With vdW-DF2, we obtain for OH/Ni(100), clean surface (coverage 1.04 per nm², intact) a min. d(O–Ni), adsorbate O to surface Ni of 2.17 Å.